Simulation summary

| Formula | Space group | System | Functional | Calculated smallest direct gap [eV] |
|---|---|---|---|---|
| ordered Mg₀.₂₅Cd₀.₇₅Se₀.₂₅Te₀.₇₅ | R3m, no. 160 | shear strain of +3.6% between the [112̄0] and [0001] directions | PBE0 | 2.287 |
| Mg₂CdO₃ | P3̄m1, no. 164 | +0.8% biaxial strain parallel to (101̄0) | DFT-HSE06 | 3.526 |
| Ga₃Al₄P₇ | I4̄m2, no. 119 | - | DFT-r2SCAN | 1.925 |
| CsPbIrH₆ | P3m1, no. 156 | - | DFT-HSE06 | 3.143 |